Simulation summary

compound  space group  system  theory  remark  result
trigonal Mo₂WSe₂S₄  P3m1  mobile holes (h⁺)  HSE06 + SOC  -  highest power factor over relaxation time (with a coefficient of at least 100 microvolt per K, 600 K) 12 ×10¹⁰ W/(m K² s)
RbFeH4  C2/m  -  r2SCAN shifted to the HSE06 gap  -  direct absorption at 589 nm 16 per μm
orthorhombic In₂Au₁₀Ba  Fmmm  -  r2SCAN meta-GGA  -  field gradient's asymmetry (Ba) 0.77
I-42d SiO2(100) on F-43m CdS(110)  -  -  r2SCAN+rVV10  -  work of separation 0.60 J/m²; interface dipole -0.04 eV
NaNp2F8  P-1  -  HSE06 hybrid DFT  -  calculated band gap 0.15 eV
monoclinic VYO₃  P2₁/c  -  r2SCAN+U  -  elastic constant (C11) 333 GPa; elastic constant (C12) 116 GPa; elastic constant (C13) 137 GPa; elastic constant (C22) 297 GPa; elastic constant (C23) 163 GPa; elastic constant (C33) 339 GPa
Heusler SnCrRu₂  -  neutral vacancy on the Sn sublattice, Sn-rich  r2SCAN meta-GGA  -  unrelaxed formation energy 5.04 eV
Ba2Pt2Sn  Immm  -  r2SCAN meta-GGA  -  field gradient Vzz (Pt) 28.8 ×10²¹ V/m²; field gradient's asymmetry (Pt) 0.67
KBH4  P42/nmc  interstitial B, in equilibrium with the phases into which the crystal would decompose  r2SCAN with HSE06 band edges  further charges may be stable  formation energy with Fermi level in mid gap 2.60 eV
Ti2Co2In  Immm  -  r2SCAN meta-GGA  -  Neel temperature 175 K
orthorhombic IrIn₂O₆  Pnnm  -  r2SCAN meta-GGA  -  field gradient Vzz (Ir) -22.1 ×10²¹ V/m²; field gradient's asymmetry (Ir) 0.08
KCuThS3  Cmcm  holes  HSE06 + SOC  -  Seebeck coefficient at 600 K (doping 1e+18 per cm³) 777 μV/K; Seebeck coefficient at 600 K (doping 1e+19 per cm³) 578 μV/K; Seebeck coefficient at 600 K (doping 1e+20 per cm³) 382 μV/K; Seebeck coefficient at 600 K (doping 1e+21 per cm³) 196 μV/K
cubic NbGaBa₂O₆  Fm3̄m  Nb-on-Ga antisite defect  r2SCAN with HSE06 band edges  further charges may be stable  transition level above valence band (+2/+1) 3.87 eV; transition level below conduction band (+2/+1) 0.94 eV; transition level above valence band (+1/0) 3.96 eV; transition level below conduction band (+1/0) 0.85 eV; transition level above valence band (0/-1) 4.00 eV; transition level below conduction band (0/-1) 0.81 eV
tetragonal BiCa₅P₂  I4/mcm  -  r2SCAN+rVV10 shifted to the HSE06 gap  -  calculated onset above band gap 0.37 eV; onset of direct absorption at 10 per μm 1.39 eV; direct absorption at 589 nm 16 per μm; efficiency of an ideal solar cell 0.5 μm thick by direct absorption 18.2 %
orthorhombic FeHfB₃  Cmcm  -  r2SCAN + SOC  -  magnetic anisotropy constant 0.073 MJ/m³; magnetic anisotropy energy 0.021 meV per magnetic atom
hexagonal AuK₅As₂  P6₃/mmc  n-type conduction  HSE06 + SOC  -  Seebeck coefficient at 300 K (doping 1e+20 per cm³) -41 μV/K